First-principles data

r2SCAN+rVV10 run on B2 ScAl (space group Pm-3m) finished: net magnetic moment μ = 0.00 μB per atom